First-principles data

InGaZnO4 with an amorphous structure, Ga atom (neighbours O at 1.82, 1.84 and 1.87 Å; H at 1.59 Å; nearest metal In at 2.87 Å; 1.59 Å from the defect) at an O vacancy holding one H (charge -1; as H on metal; the missing O was bonded to 1 In, 2 Ga and 1 Zn; nearest metals Ga at 1.8 Å, Ga at 2.1 Å, In at 2.3 Å, Zn at 2.4 Å and In at 3.7 Å) by LAK on r²SCAN geometries (remark: such values missed their lab check; a learned potential made the glass; metals trap two of the electrons, and in HSE06 such forms are almost never as stable as charge +1) -> quadrupole coupling C_Q of ⁷¹Ga 16.6 MHz, field-gradient asymmetry η 0.58
methylated amorphous SiO2 with 2.8 × 10¹⁴ Si-CH3/cm² and 1.4 × 10¹⁴ OH/cm² (SiOCH model), methanesulfonic acid adsorbed, 1.45 nm² surface unit cell by optB88-vdW//r²SCAN+rVV10 (remark: not checked against measurements; one patch of a glass that a learned potential made; the slab may have a lower form) -> molecular adsorption energy (negative if bound) -1.10 eV
clean TiO2(110) (rutile), reaction Ti* + CH3OH(g) → Ti(OCH3)* + H* (on O) at a top Ti atom (originally bonded to 5 O), surface unit cell of 1.15 nm² by RPBE//r²SCAN+rVV10 (remark: not checked against measurements; sensitive to the slab's thickness) -> reaction energy of the ligand's uptake -0.57 eV
Mo (space group Im-3m), free-standing 1.78 nm thick (110) film, 8 atomic layers, with 7.1 H atoms/nm² adsorbed in an ordered layer on the top face by RPBE on rescaled r²SCAN geometries (remark: this method missed its lab check on elements' work functions) -> work function (mean of the top and bottom faces) 4.40 eV
magnesium aluminium oxide spinel (space group Fd-3m), interstitial Cl atom (Cl_i) by r²SCAN with HSE06 band edges (remark: a lower state may be missing; a charge may not be stable; a further charge may be stable; the carriers may be the host's own) -> highest stable charge 3 e
Pca2₁ HfO2 with 12.5% Dy on cation sites, compensated by vacancies on 3.12% of O sites, zero stress, one Hf28Dy4O62 special quasirandom structure (SQS) by r²SCAN+rVV10 -> mean static permittivity (at fixed strain) 22.0, static permittivity along the long axis a (at fixed strain) 19.2, static permittivity along b (at fixed strain) 22.1, static permittivity along the polar axis c (at fixed strain) 24.7
amorphous MoO3 with 4.1 × 10¹⁴ OH/cm² (model of Mo native oxide), reaction Ru(tmm)(CO)3 → Ru(tmm)(CO)2* + CO (Ru(tmm)(CO)3 = tricarbonyl(trimethylenemethane)ruthenium) at a full inhibitor layer of (dimethylamino)trimethylsilane (bound by SiMe3(NMe2) + H* → SiC3H9* + C2H7N; 2.7 per nm²), 1.46 nm² surface unit cell by HSE06-D3(BJ)//r²SCAN+rVV10 (remark: not checked against measurements; one patch of a glass that a learned potential made) -> transition-state energy (relative to the separated reactants) 1.50 eV, activation barrier (from the adsorbed state) 2.02 eV, shift of the transition-state energy by the inhibitor (inhibited less uninhibited surface, each at its best site) 0.19 eV, reaction energy (from the separated reactants to the adsorbed products) 1.26 eV, reaction energy (from the separated reactants to the separated products) 1.47 eV
the reaction Ti(N(CH3)2)Cl* → TiCl* + N(CH3)2* on Si-terminated C49-TiSi2(021) (axes a < c < b) by rev-vdW-DF2 -> Ti-N distance in the transition state (breaking bond) 3.05 Å, magnitude of the transition state's imaginary frequency (rigid slab) 38 cm-1, net Bader charge on the adsorbate in the transition state 0.02 e, zero-point correction to the forward barrier -0.02 eV
decomposition of surface-bound CH3CH to surface-bound CH2CH and hydrogen adatom on Ir(111) by optB88-vdW//rev-vdW-DF2 (remark: not checked against measurements) -> reaction energy (each species adsorbed separately) -0.26 eV
hydroxyl-terminated bixbyite Y2O3(111) with 3.1 bridging OH groups per square nanometer, surface O atom (bonded to 3 Y; 0.6 Å below the surface's top heavy atom; one of 9 alike) by PBEsol ΔSCF on r²SCAN+rVV10 geometries (remark: its lab check passed, but had no case like this) -> core-level O 1s binding energy (from the vacuum level, calibrated to one measured line) 532.77 eV, core-level O 1s binding-energy shift (relative to the substrate's own line) -0.37 eV
gaseous MoOI2 by PBE0-D3(BJ) -> dipole moment 0.22 D, HOMO energy -7.08 eV, calculated HOMO-LUMO gap 3.63 eV, zero-point energy 11.1 kJ/mol, standard entropy at 298 K 372 J/(mol K)
iPrOH adsorbed on hydroxylated wurtzite ZnO(10-10), with 3.0 terminal OH, 3.0 bridging OH and 3.0 H2O per nm², coverage 0.75 per nm², intact by RPBE-D3//r²SCAN+rVV10 (remark: not checked against measurements) -> adsorption energy (negative if bound) -0.71 eV